Fr3Mn2Cl7 [I4/mmm] by r2SCAN+U+rVV10 -> volume 30.1 Å³ per atom